First-principles data

Be3HgTe4 [P-43m] was studied in r2SCAN meta-GGA (remark: doubtful: it includes the strain energy of another functional's geometry), where its mixing energy relative to HgTe and BeTe in the F4̄3m structure equals 61.62 meV atom⁻¹.